Computed values

Compound & System & Functional & Remark & ⟨ICOHP⟩ of intact O–Zn back bonds, before modification, surface O sites taking up 1 added H [eV] & Average O-Zn back-bond ICOHP after surface modification (unbroken bonds, surface O with 1 added H) [eV] \\
\hline
hydroxylated wurtzite ZnO(0001) carrying 5.6 μ-OH per nm², after 1.8 HCl per nm² were adsorbed & 1.08 nm² supercell & r2SCAN+rVV10 & a rebuilt layer, which a real surface needn't reach; from a provisional projection; the polar slab has an unscreened field & -1.42 & -1.66 \\